Calculated properties

Task: estimate the rSCAN result for TaIr (space group Pnma, No. 62) (remark: doubtful: it relaxed to a cell whose proportions differ from the given one's by over 8%).
Answer: density of states within about 0.2 eV of the Fermi level 0.434 states/eV per atom and energy relative to the P4/mmm structure -0.10 meV/atom